Within r2SCAN meta-GGA, the strontium silver germanide Sr₃Ag₂Ge₄ (C2/m, #12) is found to have a R at λ = 450 nm of 44 %, a R at λ = 550 nm of 41 %, a R at λ = 633 nm of 40 % and a R at λ = 650 nm of 40 %.